Relaxed structures from a DFT study of the aqueous cleavage of the Si-H bond of Si-H on the dimer of a nine-atom cage cut from Si(100) and capped with H (a cluster model of silicon) by F⁻ with NH4⁺; 3 further explicit waters, its parts already together

They can include metastable forms and fragments. Learned potentials proposed many of the starting structures.

The reactants' complex (1 F, 24 H, 1 N, 3 O and 9 Si atoms, singlet), relaxed in B3LYP-D4 in a continuum of water:
38
pbc="F F F"
Si 0.654 -2.002 3.696
Si -1.48 -2.48 2.827
Si -1.26 -3.396 0.676
Si -0.296 -1.592 -0.486
Si 1.977 -1.652 0.117
Si 1.901 -0.641 2.236
Si 0.675 1.291 1.704
Si -1.159 0.35 0.574
H -1.849 1.28 -0.36
Si -2.557 -0.465 2.283
F 0.127 3.21 -2.085
N -0.976 1.316 -3.492
O -0.973 4.368 -0.03
O 1.509 -0.044 -3.81
O 2.375 1.925 -2.125
H 1.39 -3.276 3.933
H 0.509 -1.316 5.011
H -2.247 -3.339 3.772
H -0.403 -4.612 0.629
H -2.603 -3.749 0.137
H -0.536 -1.628 -1.954
H 2.507 -3.043 0.14
H 2.823 -0.844 -0.804
H 3.246 -0.359 2.813
H 1.494 2.165 0.821
H 0.254 2.08 2.892
H -2.655 0.486 3.422
H -3.933 -0.744 1.785
H -0.606 2.13 -2.905
H -1.707 0.812 -2.981
H -0.174 0.676 -3.684
H -1.364 1.66 -4.376
H -0.565 3.899 -0.809
H -1.69 3.786 0.261
H 1.908 0.59 -3.16
H 1.584 -0.916 -3.396
H 1.529 2.452 -2.046
H 2.571 1.62 -1.227

The products' complex (1 F, 24 H, 1 N, 3 O and 9 Si atoms, singlet), relaxed in B3LYP-D4 in a continuum of water:
38
pbc="F F F"
Si -0.269 -1.805 -3.985
Si 0.302 -2.852 -1.965
Si 2.155 -1.749 -1.042
Si 1.204 0.337 -0.539
Si 1.098 1.46 -2.604
Si -0.774 0.457 -3.602
Si -2.39 0.605 -1.891
Si -1.107 0.149 0.044
H -2.028 2.33 3.651
Si -1.249 -2.29 -0.29
F -1.055 1.971 0.406
N 1.836 0.864 3.417
O 0.456 3.053 2.326
O 0.036 -1.277 3.332
O -1.72 -0.048 1.632
H -1.455 -2.483 -4.587
H 0.84 -1.919 -4.977
H 0.544 -4.308 -2.199
H 3.34 -1.641 -1.941
H 2.6 -2.466 0.189
H 2.026 1.117 0.432
H 2.332 1.332 -3.431
H 0.847 2.917 -2.407
H -1.191 1.11 -4.878
H -3.478 -0.386 -2.136
H -3.021 1.957 -1.945
H -2.6 -2.844 -0.634
H -0.811 -3.093 0.903
H 1.341 1.698 3.013
H -2.603 1.884 3.874
H 1.07 3.666 1.894
H 2.106 1.057 4.387
H 2.681 0.673 2.869
H -0.098 2.689 1.595
H 0.36 -2.076 2.888
H -0.647 -0.907 2.72
H 1.203 0.025 3.387
H -1.883 0.791 2.092

An intermediate (1 F, 24 H, 1 N, 3 O and 9 Si atoms, singlet), relaxed in B3LYP-D4 in a continuum of water:
38
pbc="F F F"
Si 1.371 -3.699 -0.827
Si -0.947 -3.841 -1.182
Si -1.43 -2.894 -3.274
Si -0.894 -0.64 -2.874
Si 1.456 -0.582 -3.001
Si 2.074 -1.457 -0.912
Si 0.757 -0.194 0.577
Si -1.266 -0.031 -0.612
H -2.476 0.68 -0.109
Si -2.044 -2.239 0.141
F -0.688 1.761 -1.215
N -0.705 3.467 0.853
O 0.926 1.965 3.96
O 1.959 3.646 1.981
O -1.653 1.882 3.028
H 1.713 -4.27 0.509
H 2.116 -4.504 -1.839
H -1.387 -5.264 -1.073
H -0.654 -3.459 -4.414
H -2.877 -3.081 -3.59
H -1.512 0.288 -3.865
H 1.967 0.811 -3.15
H 2.002 -1.379 -4.137
H 3.539 -1.369 -0.642
H 0.626 -0.908 1.88
H 1.442 1.1 0.857
H -1.867 -2.568 1.594
H -3.508 -2.468 -0.114
H -0.692 2.875 -0.016
H -1.179 2.932 1.614
H -1.202 4.345 0.677
H 0.265 3.666 1.161
H 1.349 2.586 3.324
H 1.019 2.386 4.828
H 2.393 4.476 2.236
H 2.614 3.173 1.443
H -1.86 0.975 2.755
H -0.748 1.834 3.426
